DFT results

r2SCAN predicts that AlGaV2O8 in C2/m, No. 12 has a Ga–neighbour distance averaged over the 6 closest atoms of 1.988 Å and an Al–neighbour distance averaged over the 6 closest atoms of 1.913 Å.
r2SCAN gives ZrNbAl2Ga2 in Imm2, No. 44 a Ga–neighbour distance averaged over the 6 closest atoms of 2.582 Å.